Calculated properties

## aminated m-HfO2(001) bearing 3.8 μ-NH2 and 3.8 μ-OH per nm², recoil ejection of Hf(NH2) from the surface, outward kick normal to the surface on all of Hf(NH2) including shared ligands, 5 Hf-O and 1 N-Hf bonds to the surface, Hf 2.15 Å below the highest atom, A = 1.06 nm², T = 0 K
DFT (r2SCAN) results
mean partial charge from Bader analysis on the hafnium attached to it before momentum transfer: 2.61 e
mean partial charge from Bader analysis on the oxygen attached to it before momentum transfer: -1.32 e